According to PBEsol on HSE06 geometries, oxygen-site arsenic (As_O) in beta-gallium(III) oxide (C2/m) (charge +2, spin 1/2, on the O site with 3 Ga at a mean 1.91 Å, about C1 symmetry, nucleus: As with 1 O at 1.83 Å and 2 Ga at 2.31 to 2.48 Å, part of the defect and with the most spin) (remark: this charge is never the stable one; the isotropic part lacks core polarization; in a test radical the isotropic part was over 25% off the all-electron value) has a ⁷⁵As isotropic hyperfine coupling constant a_iso of 45.7 MHz and a ⁷⁵As anisotropic hyperfine constant b (A∥ = a + 2b) of 212 MHz.